DFT results

crystal  symmetry  case  theory  remark  result
L12 Zr₃In  -  gap: HSE06  Meep, on r2SCAN+rVV10  -  mask-induced best-focus difference between two pitches 5.3 nm; image contrast of the mask's dense lines 97.1 %
hafnium silicon telluride  P4/nmm  -  r2SCAN+rVV10  -  shear elastic modulus 43 GPa; Young modulus 103 GPa
Ba₃Te₂O₉  P6₃/mmc  -  DFT-r2SCAN  -  net magnetization 0.00 μB per atom
YZrFe₄  F-43m  (311) surface plane  DFT-r2SCAN  -  γ_surf 1.90 J m-2
TiSnO₄  Cmmm  -  DD-r2SCANH with spin-orbit coupling  -  DD-r2SCANH minimum direct gap minus fundamental gap 0.00 eV
Sr6ScAl(BO3)6  R-3  -  DFT-HSE06  -  average volume per atom 11.8 Å3/atom
MgPd₈  I4/mmm  -  DFT-r2SCAN  -  ratio of the second-largest to the largest principal plasma energy 0.96; solar absorptance αs (flat surface) 28 %; daylight transmittance at a film thickness of 10 nm 24 %; localized surface plasmon resonance quality factor −ε1/ε2 at 633 nm 0.74; R(633 nm) 70 %; polarised reflectance contrast ΔR at 633 nm 4 points
Sr3Be2O5  P21/c  -  DFT-r2SCAN  without LO-TO splitting  highest-frequency Γ mode without LO–TO splitting 1026 cm⁻¹
Ca3Bi4  Fdd2  -  DFT-r2SCAN  -  average volume per atom 32.2 Å3/atom
CuV2O6  P-1  -  HSEsol  -  calculated bandgap 3.37 eV
Sc2Se2S  C2/m  -  DFT-HSE06  -  calculated smallest valence-to-conduction band separation at the same k-point 2.37 eV; calculated energy gap including spin-orbit interaction 1.41 eV; D_calc 4.02 g/cm³; E_hull (compound itself excluded from the hull) 8 meV per atom
TiSn2O4  P42/mbc  gap: own, wavelength: 589, thickness: 500  r2SCAN with independent particles and r2SCANh's gap  -  polarization anisotropy of the absorption onset 0.57 eV; α at λ = 589 nm 1.42 per μm; photovoltaic efficiency limit for an absorber thickness of 500 nm 19.2 %; ε∞ (IPA) 6.08